| formula | system | functional | remark | net Ru deposition per ALD cycle at 100 °C [atoms/nm²] | net Ru deposition per ALD cycle at 200 °C [atoms/nm²] | net Ru deposition per ALD cycle at 300 °C [atoms/nm²] | net Ru deposition per ALD cycle at 400 °C [atoms/nm²] |
|---|---|---|---|---|---|---|---|
| two-step (AB) thermal ALD of Ru on single-crystal Ru(0001), A = Ru3(CO)12, B = HCOOH | doses: 10 Pa for 2 s then 100 Pa for 10 s, with 5 s purges | a mean-field microkinetic model on optB88-vdW//rev-vdW-DF2 (worse than guessing on published processes) | this model missed its lab check; the model has no sink for the precursor's carbon, so any that stays limits growth; unlimited, CVD-like growth from an endless supply of gas, with solid C favoured | 2.4 | 3200 | 250000 | 140000 |